compound & space group & system & theory & remark & specific surface energy [J m⁻²] \\
\hline
KRh2P2 & I4/mmm & (100) surface, 7.8 Å film & GGA-PBEsol & - & 1.19 \\
(11-20) hexagonal tantalum diboride surface & - & 4.6 Å thick & LDA & doubtful: it includes the strain energy of another functional's geometry & 3.25 \\
(010) Ba$_{2}$CI$_{2}$N$_{2}$ surface & C2/m & 7.1 Å thick & vdW-DF2 & doubtful: it includes the strain energy of another functional's geometry & 0.33 \\
(101) Co$_{3}$Si surface & I4/mcm & 4.0 Å thick & PBEsol+SOC & - & 2.18 \\